Simulation summary

formula	symmetry	functional	relative energy E_rel vs. the P63mc (form 1) polymorph [meV/atom]
15R-ZnS	R3m	DFT-PBE	-0.30